- quartz (SiO<sub>2</sub>) (P3<sub>2</sub>21), Sn–Mg defect pair (SnSi–MgSi), overall spin moment 2 μB when the defect charge is +2, 1 μB when it is +1, metastable arrangement when it is +1: HISS (remark: it has rearranged away from the named sites; the same atoms are lower as another defect) mass-weighted displacement ΔQ between the charge states (+2/+1) 2.82 amu^½ Å, largest displacement of an atom between the charge states (+2/+1) 0.26 Å
- monoclinic HfO<sub>2</sub>, Hf vacancy (VHf), overall spin moment 0 μB when the defect charge is -2, 1 μB when it is -3, metastable arrangement when it is -2: DFT-HSE06 (remark: one charge is never the lowest (negative U)) mass-weighted displacement ΔQ between the charge states (-2/-3) 6.40 amu^½ Å, largest displacement of an atom between the charge states (-2/-3) 0.94 Å
- beta-Si3N4 (P63/m), Mn on Si's site, net spin 2 μB at charge +1 and 3 μB at charge 0: DFT-r2SCAN mass-weighted displacement ΔQ between the charge states (+1/0) 1.10 amu^½ Å, largest displacement of an atom between the charge states (+1/0) 0.11 Å
- wurtzite GaN (P63mc), interstitial N, net spin 1 μB at charge +2 and 2 μB at charge +1: DFT-r2SCAN (remark: one charge would lose its carrier to a band) mass-weighted displacement ΔQ between the charge states (+2/+1) 2.05 amu^½ Å, largest displacement of an atom between the charge states (+2/+1) 0.16 Å
- 4H-SiC, Mg replacing Si (MgSi), at the k site of Si, total magnetic moment 2 μ_B for q = 0 and 1 μ_B for q = -1: DD-r2SCAN mass-weighted displacement ΔQ between the charge states (0/-1) 0.74 amu^½ Å, largest displacement of an atom between the charge states (0/-1) 0.07 Å
- Si-I, Se–Sb defect pair (SeSi–SbSi), total spin moment of 0 μB in the +1 charge state and 1 μB in the 0 charge state: DFT-HSE06 (remark: it has rearranged away from the named sites) mass-weighted displacement ΔQ between the charge states (+1/0) 0.91 amu^½ Å, largest displacement of an atom between the charge states (+1/0) 0.09 Å
- InGaZnO4 (P2/m), Sb on Ga's site, with its cations ordered, net spin 0 μB at charge +2 and 1 μB at charge +1: HISS (remark: one charge is never the lowest (negative U)) mass-weighted displacement ΔQ between the charge states (+2/+1) 3.61 amu^½ Å, largest displacement of an atom between the charge states (+2/+1) 0.22 Å
- diamond-cubic Ge (Fd-3m), substitutional Cr impurity (CrGe), total spin moment of 3 μB in the -1 charge state and 4 μB in the -2 charge state: DFT-HSE06 (remark: this level is far from its measurements) mass-weighted displacement ΔQ between the charge states (-1/-2) 3.37 amu^½ Å, largest displacement of an atom between the charge states (-1/-2) 0.18 Å
- monoclinic ordered Hf<sub>0.5</sub>Zr<sub>0.5</sub>O<sub>2</sub> (Pc), W replacing Hf (WHf), total spin moment of 1 μB in the -5 charge state and 0 μB in the -6 charge state: DD-r2SCAN (remark: one charge is never the lowest (negative U); the same atoms are lower as another defect; an unsure charge correction) mass-weighted displacement ΔQ between the charge states (-5/-6) 5.67 amu^½ Å, largest displacement of an atom between the charge states (-5/-6) 0.38 Å